Formula	Symmetry	System	Functional	Result
CuSc4Te	#11	-	r²SCAN	length of lattice vector a 5.754 angstrom; length of lattice vector b 6.027 angstrom; c-axis lattice parameter 8.068 angstrom
karrooite (Ti2MgO5)	#63	substitutional tantalum impurity at the titanium site (Ta_Ti), substituted fraction x = 1/12	r²SCAN	length of lattice vector a 3.750 angstrom; length of lattice vector b 9.743 angstrom; c-axis lattice parameter 10.05 angstrom; avg. dopant–NN distance (6 neighbors) 1.987 angstrom; relative change in volume per atom 1.136 %